Computed values

According to RPBE, a (100)-oriented surface of zincochromite (zinc chromite) has a ΔE_ads of undissociated CO₂ at the RPBE level of -0.09 eV.
At the RPBE level, a (112)-oriented surface of BaIn₂PdPt (space group P4/nmm) shows a ΔE_ads of undissociated CO₂ at the RPBE level of -0.37 eV.
According to RPBE, a (112̄0)-oriented surface of Chevrel-phase Mo₆S₈Yb has a ΔE_ads of undissociated CO₂ at the RPBE level of -0.09 eV.
At the RPBE level, the (001) surface of FeAlCrO4 (space group P4122) shows a ΔE_ads of undissociated CO₂ at the RPBE level of -0.08 eV.
According to RPBE, a (110)-oriented surface of chalcopyrite As₂MgSn has a ΔE_ads of undissociated CO₂ at the RPBE level of -0.14 eV.
According to RPBE, the (0001) surface of Na2PdPtIn (space group P3m1) has a ΔE_ads of undissociated CO₂ at the RPBE level of -0.95 eV.
According to RPBE, a (100)-oriented surface of InK₂Pt₂ (space group Immm) has a ΔE_ads of undissociated CO₂ at the RPBE level of -0.68 eV.
According to RPBE, a (103)-oriented surface of CoLa₂O₄ (space group I4/mmm) has a ΔE_ads of undissociated CO₂ at the RPBE level of -0.55 eV.